{"formula": "ordered Mg₀.₄Hg₀.₄Zn₀.₂S", "sg": "R3m", "xc": "DFT-HSE06", "calculated bandgap [eV]": 1.5}
{"formula": "Pt₃SnS₈", "sg": "C2/m", "case": "(100) plane strained biaxially by -2.4%", "xc": "DFT (LDA)", "electron effective mass [m_0]": 0.41}
{"formula": "ZrCu₂Se₂Te", "sg": "Imm2", "xc": "PET-MAD-S 1.6 (machine-learned potential)", "heat of formation [eV atom⁻¹]": -0.6}
{"formula": "CoLa₂N₃", "sg": "Immm", "xc": "DFT-r2SCAN", "D(E) averaged from about 0.2 eV below to about 0.2 eV above EF [states/eV per atom]": 0.251, "spin polarization P close to the Fermi level [%]": -66.65, "maximum local spin moment [μB]": 1.580}
{"formula": "PtS", "sg": "P4₂/m", "xc": "DFT-HSE06", "lattice constant a [angstrom]": 6.426, "lattice constant c [angstrom]": 6.593, "density [g/cm3]": 11.09, "average nearest-neighbour interatomic distance [angstrom]": 2.317, "smallest first-neighbour distance of sulfur [angstrom]": 2.306, "maximum distance from S to its first-shell neighbors [angstrom]": 2.344, "measured": "PtS (cooperite, tetragonal, P42/mmc): density = 10.04 g/cm³"}
{"formula": "Pb₃SnSTe₃", "sg": "P3m1", "xc": "TM", "remark": "doubtful: the cell isn't fully relaxed", "heat of formation [eV atom⁻¹]": -0.2}
{"formula": "Cu₂NiCo₃", "sg": "P4mm", "case": "(001) plane strained biaxially by +0.5%", "xc": "SCAN+rVV10", "calculated bandgap [eV]": 0.0}
{"formula": "MnY₂S₄", "sg": "Fd-3m", "case": "uniaxial strain ∥ [001]: +3%", "xc": "PBEsol+DMFT", "largest persistent d-electron local moment in the paramagnet [μB]": 4.754, "max. instantaneous d moment [μB]": 4.780}